{"compound": "Sr3Pa2PuAs6 (strontium protactinium plutonium arsenide)", "space_group": "C2/m", "method": "r2SCAN+rVV10", "states at Fermi level with spin-orbit coupling [per eV per atom]": 0.74}
{"compound": "ordered Rb0.4K0.6F", "space_group": "C2/m", "method": "r2SCAN shifted to the HSE06 gap", "onset of direct absorption at 1 per μm [eV]": 7.67, "computed onset above band gap [eV]": 0.11, "onset of direct absorption at 10 per μm [eV]": 8.59, "direct absorption at 589 nm [per μm]": 0.00, "efficiency of an ideal solar cell 0.5 μm thick by direct absorption [%]": 0.0}
{"compound": "Fe3CoAs8 (iron cobalt arsenide)", "space_group": "P2/m", "method": "r²SCAN", "field gradient Vzz (Co) [×10²¹ V/m²]": 6.74, "field gradient's asymmetry (Co)": 0.99, "quadrupole coupling size (Co) [MHz]": 68.4, "highest NQR line (Co) [MHz]": 13.1}
{"compound": "ScMn6Sn4Ge2", "space_group": "P6/mmm", "method": "r²SCAN", "states at the Fermi level [per eV per atom]": 0.55}